| compound | symmetry | functional | magnetic moment per atom [Bohr magnetons per atom] |
|---|---|---|---|
| BaF₁₁LiZr₂ | C2/m | r²SCAN | 0.00 |
| Hf₃In₂OsPt₄ | P4/mmm | r²SCAN | 0.00 |